Computed values

We ran RPBE on r2SCAN geometries on Cr solute atom at an Os lattice site near the I2 SF on (0001) of Os (space group P63/mmc, no. 194) (remark: not checked against measurements; the guest's magnetic state differs between sites; this method finds another magnetic state) and found that its segregation energy (on the site nearest the fault plane, negative if bound) is 0.085 eV. When an O atom (neighbours Ga at 1.84 Å (which has 4 O), Zn at 1.93 Å (4 O), Zn at 2.04 Å (4 O); 2.97 Å from the defect) at an O vacancy holding one H (charge -1; as H on metal; the missing O was bonded to 1 Ga and 3 Zn; nearest metals Zn at 1.6 Å, Zn at 1.8 Å, Ga at 1.9 Å, Zn at 2.0 Å and In at 3.4 Å) in amorphous InGaZnO4 is calculated with LAK ΔSCF on r2SCAN geometries (remark: not checked against measurements; a learned potential made the glass; metals trap two of the electrons, and in HSE06 such forms are almost never as stable as charge +1; without the cell's charged background, about 0.2 eV higher per unit of positive charge), the core-level O 1s binding-energy shift (relative to its element's mean in the defect-free film) is -0.29 eV. When Mg on Si's site next to Mg on Si's site in 4H-SiC (space group P63mc) (on the hexagonal site of Si and the quasi-cubic site of Si, net spin 3 μB at charge -1 and 2 μB at charge -2, in a metastable form at charge -2) is calculated with r²SCAN (remark: the spin is unsure; the pair isn't bound at some charges; such values missed their lab check), the emission width at 0 K (electron capture at charge -1) is 0.32 eV and the emission width at 0 K (hole capture at charge -2) is 0.26 eV. When gaseous SeHEt (name: ethylhydridoselenium) is calculated with G0W0@ωB97X-D3(BJ)//ωB97X-D3(BJ), the binding energy of occupied level 1 (counted from the highest, with levels of like energy grouped) is 8.8 eV, the binding energy of occupied level 2 (counted from the highest, with levels of like energy grouped) is 11.3 eV, the binding energy of occupied level 3 (counted from the highest, with levels of like energy grouped) is 12.7 eV, the binding energy of occupied level 4 (counted from the highest, with levels of like energy grouped) is 13.4 eV, the binding energy of occupied level 5 (counted from the highest, with levels of like energy grouped) is 13.9 eV and the binding energy of occupied level 6 (counted from the highest, with levels of like energy grouped) is 15.1 eV. When the gas-phase dissociative electron attachment e⁻ + Ge(OMe)4 → Ge(OMe)3⁻ + OCH3 is calculated with CCSD(T)//ωB97X-D3(BJ) (remark: not checked against measurements), the thermochemical threshold energy at 0 K is 1.50 eV. When the complex formed by substitutional La on the Zr site and substitutional Sc on the Hf site in ZrHfO4 (space group Pc, no. 7) (polar orthorhombic phase, Hf and Zr in alternate (001) planes, charge 0, atom: O with 1 O at 1.49 Å, 1 Sc at 2.14 Å, 1 Zr at 2.15 Å and 1 La at 2.55 Å, 2.1 Å from the defect) is calculated with r2SCAN ΔSCF (remark: such values missed their lab check), the initial-state part of the O 1s shift (relative to the same site in the perfect crystal) is 2.96 eV. When an O atom (bonded to 3 Ga at 1.84 to 1.90 Å) in amorphous Ga-Zn oxide (Ga:Zn = 2:1) (defect-free, quenched sample 7) is calculated with r²SCAN (remark: such values missed their lab check; a learned potential made the glass), the quadrupole coupling C_Q of ¹⁷O is 5.09 MHz and the field-gradient asymmetry η is 0.24. We ran r2SCAN+rVV10 on a surface W atom (bonded to H and 10 W; level with the adsorbate-free surface's top heavy atom) beside intact adsorbed (benzene)(1,3-cyclohexadiene)ruthenium on pristine W(110) (coverage 0.88 per nm²) (remark: partly dissociated, with a bond stretched by over 18%) and found that its bond length W-H is 2.22 Å, its shortest bond length W-W is 2.66 Å and its longest bond length W-W is 3.23 Å. We ran harmonic transition-state theory on optB88-vdW//rev-vdW-DF2 on the reaction Co(Me-amd)2* → Co(CH3NC(CH3)NCH2)(Me-amd)* + H* on Co/Si-terminated CoSi(100) precovered with 2.6 Me-amd per nm² (1.56 nm² cell, Me-amd: N,N'-dimethylacetamidinate) (remark: the same calculation in rev-vdW-DF2 missed its lab check on clean surfaces' barriers; the surface itself rearranges; the layer rearranges into a higher form than its reference, and a lower one may exist; any barrier to entering the layer is left out; may be too fast, as any rise to the separated fragments isn't counted) and found that its log10 of the reaction probability per collision from the gas (300 °C, if the layer doesn't block it) is -6.0. When an O atom (bonded to 3 In; 3.83 Å from the defect) at an O vacancy with one H 2.1 Å away (charge -1; as H on metal; the missing O was bonded to 3 In; the metals nearest to the vacant site are In at 1.6 Å, In at 1.8 Å, In at 2.1 Å, In at 3.6 Å and In at 3.8 Å) in amorphous In2O3 is calculated with r²SCAN (remark: such values missed their lab check; a learned potential made the glass; it may ionize in a larger cell; metals trap two of the electrons, and in HSE06 such forms are almost never as stable as charge +1), the quadrupole coupling C_Q of ¹⁷O is 4.81 MHz and the field-gradient asymmetry η is 0.45. When the reaction Si-H + NH3 → Si-NH2 + H2 of one molecule with one Si-H bond in a-Si:H with 10 at.% H (H12Si108 model) (at one 1.5 Å bond picked as typical, with the attacked Si bonded to H at 1.50, Si at 2.33, Si at 2.35 and Si at 2.48 Å, and the leaving H to 1 Si) is calculated with rev-vdW-DF2 on r2SCAN+rVV10 geometries (remark: not checked against measurements; a learned potential made the glass; other bonds change too; some cells of the glass have a lower form; the molecule is no longer intact at the start), the energy of the molecule beside the bond before it reacts (relative to the free gas and the empty glass) is 0.60 eV. When a periodically ordered alloy containing 1 Cd_In per 8 In lattice sites in InP (space group F-43m, no. 216) (neutral In7CdP8 cell of symmetry F-43m) is calculated with PBEsol, the mean lattice constant a (of the host's cell) is 5.868 Å. We ran r²SCAN on Mg substituting for Ga at the P core of a 30° Shockley partial in GaP (space group F-43m, no. 216) (Burgers vector 1/6⟨112⟩, line along ⟨110⟩, glide plane (111), core structure: glide set, with its core atoms paired along the line, one defect per 15.4 Å of line) (remark: this method missed its lab check in Si; includes the potential of a charged line, which depends on the cell) and found that its binding energy to the dislocation (positive if they attract, charge -1) is 0.68 eV. We ran r²SCAN on H_i in a-In-Mg-O (In:Mg = 5:1) (145-atom sample no. 3, Fermi level at the conduction band minimum, against ½H2) (remark: a learned potential made the glass; the activation energy is too high, to judge by measurements on In-Ga-Zn oxides) and found that its lowest formation energy plus long-range migration barrier (charge +1) is -0.18 eV. We ran HSE06 on the complex formed by substitutional S on the O site and H in an interstitial position in monoclinic HfO2 (on the O site with 3 Hf neighbours at a mean 2.08 Å, net spin 0 μB at charge +3 and 1 μB at charge +2) (remark: it has rearranged away from the named sites; one charge is never the lowest (negative U); the host also self-traps holes; such energies were too low in their lab check) and found that its vertical photoionization energy (hole release from charge +3) is 4.62 eV. We ran RPBE//rev-vdW-DF2 on the decomposition of the PH adsorbate to H and P adatoms on aluminum-terminated NiAl(100) (remark: not checked against measurements) and found that its reaction energy (each species adsorbed separately) is -0.60 eV. When one impact of a neutral 50 eV Ar atom on bare α-quartz SiO2(0001), closed by siloxane bridges (incident along the normal, aimed at a point 0.1 Å from the highest Si atom, on a line that passes 1.57 Å from O at the top and 1.51 Å from O 0.1 Å below the top, slab at 0 K) is calculated with RPBE on r2SCAN geometries (remark: not checked against measurements; one trajectory, not a mean), the lasting energy change (of the relaxed slab and whatever left it, at rest, over the untouched slab and the free projectile) is 3.99 eV. We ran LDA on layered hexagonal AlN co-doped with 16.7 cat% Ca and 16.7 cat% Zr, held flat (clamped to the wurtzite phase's (0001) plane at +3% biaxial strain, one quasi-random Al32Ca8Zr8N48 cell) (remark: not checked against measurements) and found that its energy relative to the wurtzite film is 107.3 meV per formula unit. We ran LDA on Gd-doped antipolar orthorhombic Pbca HfO2 with 6.25% Gd on the cation sites and 1.56% charge-compensating O vacancies on the O sites (clamped to the polar phase's (111) plane at +2% biaxial strain, in its own lowest orientation, one quasi-random Hf30Gd2O63 cell) (remark: not checked against measurements) and found that its shortest edge of the pseudocubic cell is 5.050 Å, its middle edge of the pseudocubic cell is 5.064 Å and its longest edge of the pseudocubic cell is 5.219 Å. When an In atom (bonded to 6 O; 3.20 Å from the defect) at an O vacancy with one H 2.9 Å away (charge -1; as H on metal; the missing O was bonded to 4 Zn; the metals nearest to the vacant site are Zn at 1.5 Å, Zn at 1.6 Å, Zn at 1.8 Å, Zn at 2.3 Å and Zn at 3.2 Å) in a-InZnO (In:Zn = 1:2) is calculated with r²SCAN (remark: not checked against measurements; a learned potential made the glass; it may ionize in a larger cell; metals trap two of the electrons, and in HSE06 such forms are almost never as stable as charge +1; without the cell's charged background, about 0.2 eV higher per unit of positive charge; with the core hole its sign may differ), the initial-state In 1s binding-energy shift (relative to its element's mean in the defect-free film) is -0.05 eV and the initial-state In 1s binding-energy shift (relative to the same atom without the defect) is -0.02 eV. When an O atom (bonded to 3 In and 1 Ga; 2.70 Å from the defect) at an O vacancy holding one H (charge +1; as H on metal; the missing O was bonded to 1 In and 2 Ga; nearest metals Ga at 1.8 Å, Ga at 2.0 Å, In at 2.6 Å, In at 3.3 Å and In at 3.3 Å) in a-InGaO (In:Ga = 2:1) is calculated with r²SCAN (remark: not checked against measurements; a learned potential made the glass; without the cell's charged background, about 0.2 eV higher per unit of positive charge; with the core hole its sign may differ), the initial-state O 1s binding-energy shift (relative to its element's mean in the defect-free film) is 0.61 eV and the initial-state O 1s binding-energy shift (relative to the same atom without the defect) is 0.09 eV. When the gas-phase protolysis AlH(CH3CH(CH3)O)(CH3) + H2 → AlH2(CH3CH(CH3)O) + CH4 is calculated with ωB97M-V//ωB97X-D3(BJ) (remark: this method missed its lab check on activation energies), the activation enthalpy at 298 K (from separated reactants, singlet path) is 134.4 kJ/mol. We ran HISS on substitutional Mg on the Al site in theta-Al2O3 (on the Al site with 6 O neighbours at a mean 1.93 Å, net spin 1 μB at charge 0 and 0 μB at charge -1) (remark: from an extrapolated curve; such barriers missed their lab check, and real ones can be far lower) and found that its classical capture barrier from the configuration-coordinate curves (hole capture at charge -1) is 0.01 eV and its Marcus capture barrier (hole capture at charge -1) is 0.02 eV. We ran HSE06 on r2SCAN geometries on an H atom (neighbours Ga at 1.53 Å (which has 3 O), Ga at 2.10 Å (5 O); nearest O at 2.30 and 2.45 Å) at an O vacancy with one H 3.9 Å away (charge -1; as H on metal; the missing O was bonded to 1 In, 2 Ga and 1 Zn; the metals nearest to the vacant site are Zn at 1.5 Å, Ga at 1.8 Å, Ga at 2.1 Å, Zn at 2.6 Å and In at 3.6 Å) in amorphous In-Ga-Zn oxide (In:Ga:Zn = 2:3:1) (remark: such values missed their lab check, which had only other elements; a learned potential made the glass; metals trap two of the electrons, and in HSE06 such forms are almost never as stable as charge +1) and found that its quadrupole coupling C_Q of ²H is 0.090 MHz and its field-gradient asymmetry η is 0.24.